DFT results

La₅PtZn₄ (110) surface (P4/mmm, No. 123), 5.2 Å thin film
functional: DFT (PBEsol)
remark: doubtful: the cells may differ in a second way, such as a distortion that only some of them made, so their differences needn't come from the stated change
surface energy per unit area: 0.92 J m-2

Ti₃AsSe₃ (112̄0) surface (P6₃/m, No. 176), 9.8 Å thin film
functional: HSEsol
remark: doubtful: it includes the strain energy of another functional's geometry
surface energy per unit area: 1.01 J m-2